Simulation summary

C (Fd-3m), Mg on C's site next to O on C's site, charge -1, spin 1/2, about Cs symmetry, nucleus: C with 4 C at 1.53 to 1.54 Å, 3.7 Å from the atom with the most spin, mean of 2 alike / DD-PBE0 on HSE06 geometries / isotropic ¹³C hyperfine coupling a: 12.0 MHz / axial ¹³C hyperfine coupling b (A∥ = a + 2b): 1.46 MHz / net spin on the atom (in its Voronoi cell): 0.011 electrons
α-quartz silicon(IV) oxide (P3221), defect pair of substitutional carbon on the silicon site and substitutional hafnium on the silicon site (C_Si–Hf_Si), charge +1, spin 1/2, about C1 symmetry, nucleus: C with 3 O at 1.25 to 1.30 Å, part of the defect, 2.6 Å from the atom with the most spin / PBEsol on HSE06 geometries / isotropic ¹³C hyperfine coupling a: -0.41 MHz / axial ¹³C hyperfine coupling b (A∥ = a + 2b): 0.95 MHz / net spin on the atom (in its Voronoi cell): 0.001 electrons
4H-carborundum, defect pair of substitutional boron on the carbon site and substitutional chlorine on the carbon site (B_C–Cl_C), 4H polytype, charge +1, spin 1/2, on the hexagonal site of C and the quasi-cubic site of C, about Cs symmetry, nucleus: C with 4 Si at 1.88 Å, 4.36 Å from the atom with the most spin / PBEsol on HSE06 geometries / isotropic ¹³C hyperfine coupling a: 19.9 MHz / axial ¹³C hyperfine coupling b (A∥ = a + 2b): 1.73 MHz / net spin on the atom (in its Voronoi cell): 0.018 electrons
alpha-Al2O3 (R-3c), C on Al's site next to Ge on Al's site, charge -1, spin 1/2, about C3 symmetry, nucleus: C with 3 O at 1.41 Å and 1 Ge at 1.91 Å, part of the defect, 1.91 Å from the atom with the most spin / PBEsol on HSE06 geometries (remark: this charge is never the stable one) / isotropic ¹³C hyperfine coupling a: 33.2 MHz / axial ¹³C hyperfine coupling b (A∥ = a + 2b): 4.57 MHz / net spin on the atom (in its Voronoi cell): 0.033 electrons
HfO2 (Pca21), C on O's site next to N on O's site, charge 0, spin 1/2, on the O site with 4 Hf at a mean 2.18 Å and the O site with 4 Hf at a mean 2.18 Å, about C1 symmetry, nucleus: C with 1 N at 1.45 Å and 4 Hf at 2.18 to 2.57 Å, part of the defect and with the most spin / DD-PBE0 on HSE06 geometries (remark: the electron may be partly the host's own) / isotropic ¹³C hyperfine coupling a: 41.1 MHz / axial ¹³C hyperfine coupling b (A∥ = a + 2b): 51.0 MHz / net spin on the atom (in its Voronoi cell): 0.542 electrons
monoclinic gallium sesquioxide, defect pair of substitutional carbon on the oxygen site and substitutional titanium on the gallium site (C_O–Ti_Ga), charge 0, spin 1/2, on the Ga site with 6 O at a mean 2.00 Å and the O site with 3 Ga at a mean 1.87 Å, about Cs symmetry, nucleus: C with 2 Ga at 1.89 Å and 1 Ti at 1.91 Å, part of the defect and with the most spin / DD-PBE0 on HSE06 geometries (remark: this charge is never the stable one) / isotropic ¹³C hyperfine coupling a: 65.0 MHz / axial ¹³C hyperfine coupling b (A∥ = a + 2b): 57.7 MHz / net spin on the atom (in its Voronoi cell): 0.696 electrons
beta-trisilicon tetranitride, defect pair of substitutional carbon on the silicon site and substitutional titanium on the silicon site (C_Si–Ti_Si), charge -1, spin 1/2, about Cs symmetry, nucleus: C with 3 N at 1.34 to 1.41 Å, part of the defect, 2.92 Å from the atom with the most spin / DD-PBE0 on HSE06 geometries / isotropic ¹³C hyperfine coupling a: 23.0 MHz / axial ¹³C hyperfine coupling b (A∥ = a + 2b): 1.65 MHz / net spin on the atom (in its Voronoi cell): 0.008 electrons